DFT results

Formula, System, Theory, Remark, Initial-state O 1s binding-energy shift (relative to its element's mean in the defect-free film) [eV], Initial-state O 1s binding-energy shift (relative to the same atom without the defect) [eV]
non-crystalline In–Ga–Zn oxide with [In]:[Ga]:[Zn] = 3:1:1, "O atom (of a hydroxyl; neighbours In at 2.14 Å (which has 6 O), In at 2.34 Å (6 O), In at 2.43 Å (5 O); H at 0.969 Å; 0.97 Å from the defect) at interstitial H (charge +1; as a hydroxyl; nearest metals In at 2.5 Å, In at 2.8 Å, In at 2.9 Å, In at 3.1 Å and In at 3.1 Å)", r²SCAN, "not checked against measurements; a learned potential made the glass; without the cell's charged background, about 0.2 eV higher per unit of positive charge; with the core hole its sign may differ", 1.19, 1.64